V2AlAs3 [I4/mmm] / r²SCAN+rVV10 / largest atomic moment: 1.91 μB / magnetisation: 0.00 T / size of the spin polarisation at Fermi level: 0.00 % / lead of parallel spins over the best other order: -116 meV per magnetic atom